Q: What does DFT (r2SCAN) give for Ca incorporated on the Ba sublattice (CaBa) (site 1 of 2) in NaBa3Ru2O9 (P-3m1) (1 of 6 replaced)?
A: The substitution energy is 0.68 eV.

Task: estimate the DFT (PBEsol) result for Pb incorporated on the Al sublattice (PbAl) in Cr3Si-type Mo3Al (1 of 8 replaced).
Answer: substitution energy 2.60 eV

Q: What does PET-OMAD-S (machine-learned potential) give for Li incorporated on the Ga sublattice (LiGa) in Y2GaSnGe (P2_1/m) (1 of 6 replaced)?
A: The substitution energy is 0.70 eV.

Q: What does hybrid DFT (HSE06) give for Al substituting for Zn in ZnSiN2 (I-42d) (1 in 8) (remark: doubtful: it includes the strain energy of another functional's geometry)?
A: The substitution energy is 0.62 eV.

Q: What does vdW-DF3-opt2 give for Au incorporated on the Pd sublattice (AuPd) (next to 4 La and 8 Pd) in LaPd6Bi (P4/mmm) (1 of 24 replaced) (remark: doubtful: it includes the strain energy of another functional's geometry)?
A: The substitution energy is 0.18 eV.

Task: estimate the PET-OMat-S (machine-learned potential) result for Zr incorporated on the Y sublattice (ZrY) in Y2MnIr4Si3 (P-4m2) (1 of 8 replaced) (remark: not the ground state).
Answer: substitution energy 0.74 eV

Q: What does hybrid DFT (HSE06) give for Y incorporated on the La sublattice (YLa) in LaTiGe3 (P6_3/mmc) (1 of 6 replaced)?
A: The substitution energy is 0.64 eV.

Task: estimate the HSE06+D3(BJ) result for Cu incorporated on the Ag sublattice (CuAg) in AgSe2O5 (P-1) (1 of 4 replaced).
Answer: substitution energy -2.48 eV

Task: estimate the BEEF-vdW result for Sn incorporated on the Ir sublattice (Sn_Ir) in L10 VIr (1 of 16 replaced) (remark: doubtful: it includes the strain energy of another functional's geometry).
Answer: substitution energy 0.98 eV

Q: What does DFT (PBEsol) give for Zn substituting for Pd (11-fold site) in Pd5AuAs (P4/mmm) (1 in 20)?
A: The substitution energy is -0.21 eV.

Task: estimate the N12 result for Sn incorporated on the Al sublattice (SnAl) in Cu2AlBS4 (I-4) (1 of 4 replaced).
Answer: substitution energy 2.78 eV

Q: What does DFT (r2SCAN) give for Pb incorporated on the Al sublattice (PbAl) in MgAu4Zn2Al (R-3m) (1 of 4 replaced)?
A: The substitution energy is 1.62 eV.

Task: estimate the DFT (r2SCAN) result for Cu incorporated on the Ag sublattice (CuAg) (next to 2 Ag and 10 Au) in Au13Ag3 (Amm2) (1 of 6 replaced).
Answer: substitution energy 0.26 eV

Q: What does DFT (r2SCAN) give for Y incorporated on the Sc sublattice (YSc) (site 1 of 2) in MgSc2GeO6 (R3) (1 of 14 replaced)?
A: The substitution energy is 0.28 eV.

Task: estimate the DFT (PBEsol) result for Si incorporated on the P sublattice (SiP) (next to 1 Al and 3 Ga) in Ga2Al3N3P2 (R3m) (1 of 8 replaced) (remark: doubtful).
Answer: substitution energy 1.42 eV

Q: What does DFT (r2SCAN) give for Pd substituting for Mg (3-fold site) in Mg3BN3 (P63/mmc) (1 in 24)?
A: The substitution energy is 3.92 eV.

Q: What does PET-MAD-S 1.6+D3(BJ) (machine-learned potential) give for Ge incorporated on the In sublattice (GeIn) in NaAgIn2Te4 (I-42m) (1 of 8 replaced)?
A: The substitution energy is 1.48 eV.

Task: estimate the AM05 result for Bi incorporated on the W sublattice (BiW) (15-fold site) in pentatungsten trisilicide (C2/c) (1 of 20 replaced) (remark: doubtful: it includes the strain energy of another functional's geometry).
Answer: substitution energy 4.41 eV

Q: What does DFT (LDA) give for Al incorporated on the Mg sublattice (AlMg) in MgWRh6 (P4/mmm) (1 of 4 replaced) (remark: doubtful: it includes the strain energy of another functional's geometry)?
A: The substitution energy is -1.15 eV.

Q: What does r²SCAN+SOC give for Pd incorporated on the Pt sublattice (PdPt) in Y4Rh3Pt (P4/mmm) (1 of 4 replaced) (remark: doubtful: it includes the strain energy of another functional's geometry)?
A: The substitution energy is 0.67 eV.

Q: What does rVV10 give for P incorporated on the S sublattice (PS) (site 3 of 4) in niobium disulfide (P-6m2) (1 of 24 replaced)?
A: The substitution energy is 1.82 eV.

Q: What does DFT (PBEsol) give for Ag substituting for Pd in Pd2B (Pnnm) (1 in 16)?
A: The substitution energy is 1.23 eV.

Q: What does N12 give for Co incorporated on the Ni sublattice (CoNi) (12-fold site) in Ca3Ni7B2 (C2/m) (1 of 21 replaced) (remark: doubtful: it includes the strain energy of another functional's geometry)?
A: The substitution energy is 0.33 eV.

Task: estimate the DFT (PBEsol) result for Zn incorporated on the Ni sublattice (ZnNi) in BaNi2Al9 (P6/mmm) (1 of 4 replaced).
Answer: substitution energy 2.75 eV